Computed values

| formula | system | theory | remark | out-of-plane IR intensity per cell [km/mol] |
|---|---|---|---|---|
| amorphous SiO2 with a surface OH density of 4.1 nm⁻² | band of the bend of OH bonded to Si (mixed with the Si-O stretch of O bonded to Hf and Si; Si-O stretch of OH bonded to Si; the higher in wavenumber of 2 such; one mode per cell) at the reacting site after the step O-H* + (O)2Hf(C5H5)(NMe2)* → (O)3Hf(C5H5)* + HNMe2 (earlier: HfCp(NMe2)3 binds at O-H and loses NMe2 as HNMe2, then the grafted group loses NMe2 as HNMe2 to another O-H), 1.5 nm² cell | rev-vdW-DF2 | not checked against measurements; one small patch, and a learned potential made the glass; the product may have lower forms | 370 |